formula  space group  system  method  lowest ω<sub>opt</sub>(Γ) (< 0 if imaginary) [1/cm]
PdTe2  P-3m1  -  DFT (PBEsol)  81.04
TiWSe2Te2  P3m1  on the lattice of NbWSe2Te2  rVV10  19.51